formula; system; functional; remark; result
the reaction Ru(C2H5)Cp(CO)2* + H* → RuCp(CO)2* + C2H6* on Ru(10-15); -; RPBE//rev-vdW-DF2; this method puts whole depositions too far uphill; surface reaction energy ΔE, each adsorbate in its own cell -1.81 eV
otherwise adsorbate-free Si(001)-(2×1) capped by one monolayer of Ge; "reaction BH* → B* + H* (decomposition of an adsorbed fragment; the group's H moves to a surface Ge atom that is three or more bonds from its site) bridging neighbouring atoms of two dimers in one row (Ge and Ge), slab model with a 2.36 nm² lateral cell"; RPBE//r2SCAN+rVV10; "not checked against measurements; a state with two lone dangling bonds may have a lower, spin-polarized form; its electronic state is in doubt; the reference surface relaxed to a lower form; the surface rearranged as it relaxed"; energy of the products relative to the reactants 1.47 eV
hydrogen-passivated (2×1) reconstruction of the silicon (001) surface, outside the reaction site; "reaction SiH2CH3* + H* → SiH2* + CH4(g) (elimination from an adsorbed fragment; the group's CH3 leaves with the other site's H) at neighbouring atoms of two dimers in one row (Si-SiH2CH3 and Si-H), slab model with a 2.36 nm² lateral cell"; rev-vdW-DF2//r2SCAN+rVV10; "not checked against measurements; the path's product lies well above the lowest"; "ΔE to the non-interacting products (reaction energy) 2.38 eV; reaction energy with products still adsorbed 2.24 eV; desorption energy of the gaseous product 0.13 eV"
the reaction CN* → C* + N* on Cu(111); -; optB88-vdW//rev-vdW-DF2; not checked against measurements; surface reaction energy ΔE, each adsorbate in its own cell 3.40 eV
*CH3CC + *O → *CH2CC + *OH on Mo(321); -; r2SCAN+rVV10//rev-vdW-DF2; not checked against measurements; surface reaction energy ΔE, each adsorbate in its own cell 0.54 eV
cyclo[CCHCHCHCH]* → CHCHCHCHC* on Si-terminated PtSi(011) (b < a < c); -; r2SCAN+rVV10//rev-vdW-DF2; "not checked against measurements; the surface itself rearranges"; surface reaction energy ΔE, each adsorbate in its own cell 0.58 eV
reaction MoH2Cp2* → MoH2(Cp)* + (Cp)* on Mo/N-terminated β-Mo2N(001); -; r2SCAN+rVV10//rev-vdW-DF2; this method puts whole depositions too far uphill; surface reaction energy ΔE, each adsorbate in its own cell -0.38 eV
amorphous HfO2 with 6.7 OH per nm²; "reaction O-H* + MoO2Cl2 → O-MoO2Cl* + HCl at a full inhibitor layer of acetylacetone (enol) (bound by Hacac + OH* → C5H7O2* + H2O; 3.3 per nm²), less one molecule per cell,, 1.19 nm² cell"; rev-vdW-DF2//r2SCAN+rVV10; "not checked against measurements; one patch of a glass that a learned potential made"; ΔE_rxn (separated reactants → separated products) -0.08 eV
the reaction Al(C2H5)3* + TiCl4* → Al(C2H5)3Cl* + TiCl3* on Al-terminated γ-TiAl(110); -; r2SCAN+rVV10//rev-vdW-DF2; "this method puts whole depositions too far uphill; the energy of spin polarization is rev-vdW-DF2's; the slab's lower magnetic state isn't used"; surface reaction energy ΔE, each adsorbate in its own cell 0.69 eV
bare W(110); "reaction HfCl4 → HfCl3* + Cl* at a full inhibitor layer of thiophene (bound by thiophene → C4H4S*; 2.7 per nm²), less one molecule per cell,, 1.48 nm² cell"; rev-vdW-DF2//r2SCAN+rVV10; not checked against measurements; ΔE, separated reactants → adsorbed products -1.88 eV
a-Ta2O5 with an OH site density of 4.7 sites/nm²; reaction OH* + Hacac → acac* + H2O (Hacac = acetylacetone (enol)), 1.27 nm² of surface per supercell; r2SCAN+rVV10; "not checked against measurements; one patch of a glass that a learned potential made; the slab has a lower form"; "ΔE, separated reactants → adsorbed products -1.11 eV; ΔE_rxn (separated reactants → separated products) -0.85 eV; desorption energy of the gaseous by-product 0.25 eV"
CH3NH2* → CH3NH* + H* on the Si-terminated TaSi2(10-12) surface; -; r2SCAN+rVV10//rev-vdW-DF2; not checked against measurements; surface reaction energy ΔE, each adsorbate in its own cell -0.88 eV